DFT results

Within r2SCAN+U, Ga1 Na2 Ni1 O4 (P-1, #2) is found to have a density of 4.94 g cm⁻³ and an E_compound − E_competing phases of 9 meV/atom.
Y3Co2C2 (I-4m2) was studied in DFT (PBEsol), where its density equals 5.43 g cm⁻³ and its electronic DOS g(E_F) equals 0.76 per eV per atom.